Computed values

In$_2$Ba$_6$NaO$_6$ in I4/mmm by r2SCAN => ΔH$_f$ -2.19 eV per atom
Zr$_4$O$_5$N$_2$ in Aea2 by r2SCAN => net magnetic moment μ 0.00 μ_B/atom
Cs$_2$FeO$_4$ (caesium ferrate) in Pnma by r2SCAN+U => calculated E$_g$ 2.11 eV
ScCdCuTl$_2$Te$_4$ in Cm by HSE06 => calculated smallest direct gap 1.75 eV